With RPBE//r2SCAN+rVV10, we obtain for the reaction SiCl4 → SiCl3* + Cl* (dissociative adsorption) on adsorbate-free Ge(100) reconstructed p(2×2) with buckled dimers (1.28 nm² cell) (remark: r2SCAN+rVV10 missed its lab check on barriers) a ΔE‡ (from the adsorbed state) of 0.61 eV, a ΔE‡ measured from the infinitely separated reactants of 0.93 eV, a reverse activation energy of 1.49 eV and an energetic span δE, max(Ej − Ei) with state j after state i of 0.93 eV. Calculations on the reaction cyclo[CH2CHCHCH2CHCHCHCH]* → cyclo[CCH2CHCHCHCHCH2CH]* + H* on Al/Cu-terminated θ-CuAl2(101) with rev-vdW-DF2 (remark: not checked against measurements; the surface itself rearranges) yield a reaction energy with each species adsorbed separately of -0.01 eV. With r2SCAN+rVV10, we obtain for the etch step F(g) → F (on its neighbour Si), with the surface's Si-Si parted (the first reaction of F• near the Si-Si dimer bond of (*O)(*Si)(*SiF)SiF; O inserted in one of its back bonds) on Si(100)-(2×1):F with one F on each dimer atom (1.18 nm² cell) (remark: its electronic state is in doubt) a zero-point contribution to the reaction energy, referenced to the separated reactants and taken to the product of 0.05 eV. Calculations on an O atom (bonded to 2 In and 2 Zn; 3.29 Å from the defect) at an O vacancy (charge 0; the missing O was bonded to 4 Zn; nearest metals Zn at 1.6 Å, Zn at 1.7 Å, Zn at 1.8 Å, Zn at 2.0 Å and Zn at 3.4 Å) in amorphous ternary oxide containing indium and zinc in a mole ratio of 1 to 5 with r2SCAN (remark: not checked against measurements; a learned potential made the glass; with the core hole its sign may differ) yield an initial-state O 1s core-level binding energy shift relative to the O average in the defect-free film of 0.06 eV and an initial-state oxygen 1s core-electron binding energy minus that of the same atom without the defect of -0.06 eV. With r2SCAN, we obtain for an O vacancy with added H near the interface of orthorhombic Hf0.5Zr0.5O2(100) on amorphous SiO2 (3.0 Å into the orthorhombic Hf0.5Zr0.5O2 from interface 1) (remark: one site in one model; shallow levels aren't counted; the passivant doesn't stay bonded at the defect; a nearby site is lower; a lower state of another sort isn't counted; includes a wider rearrangement of the stack; its depth differs with its charge) a stable charge state with the Fermi level at the VBM of orthorhombic Hf0.5Zr0.5O2 of 3 e and a thermodynamically stable charge state at EF = E_CBM of orthorhombic Hf0.5Zr0.5O2 of -1 e. Calculations on an In atom (bonded to 5 O; 3.56 Å from the defect) at an O vacancy with one H 4.2 Å away (charge -1; as H on metal; the missing O was bonded to 2 In and 1 Zn; the metals nearest to the vacant site are In at 1.6 Å, In at 1.8 Å, Zn at 2.2 Å, Zn at 2.6 Å and In at 3.4 Å) in a-InGaZnO4 at a low density of 5.24 g/cm³ with r2SCAN (remark: not checked against measurements; a learned potential made the glass; metals trap two of the electrons, and in HSE06 such forms are almost never as stable as charge +1; without the cell's charged background, about 0.2 eV higher per unit of positive charge; with the core hole its sign may differ) yield an initial-state In 1s core-level binding energy shift relative to the In average in the defect-free film of 0.19 eV and an initial-state indium 1s core-electron binding energy minus that of the same atom without the defect of -0.07 eV. Calculations on a N_C-Vac_C pair in 4H-SiC (space group P63mc, no. 186) (on the hexagonal site of C and the quasi-cubic site of C, net spin 1 μB at charge +2 and 0 μB at charge +1) with HISS (remark: a lower electronic state was found; the pair isn't bound at some charges; such values missed their lab check) yield a Franck–Condon energy EFC in final charge state +2, from the ground-state geometry of initial charge state +1 of 0.84 eV, a HR factor, q = +2, starting at the q = +1 geometry of 27, an effective phonon energy ħΩ in charge state +2, along the +2/+1 configuration coordinate of 29 meV, a Franck–Condon energy EFC in final charge state +1, from the ground-state geometry of initial charge state +2 of 0.95 eV, a HR factor, q = +1, starting at the q = +2 geometry of 23 and an effective phonon energy ħΩ in charge state +1, along the +2/+1 configuration coordinate of 39 meV. Calculations on GaP:Be (F-43m, [Be] = 1.5×10²¹ cm⁻³, 6.25% of the Ga sublattice) (periodic array of neutral dopants, at the undoped r2SCAN lattice, no spin-orbit coupling) with r2SCAN (remark: not checked against measurements) yield a L-valley energy relative to the conduction band minimum in the undoped host of 0.186 eV, a doping-induced change in the conduction valley offset EL − Ec of -0.002 eV, a Γ-valley offset from the conduction band edge in the undoped material of 0.485 eV and a Γ-valley energy relative to the conduction band edge (doped minus undoped) of 0.010 eV.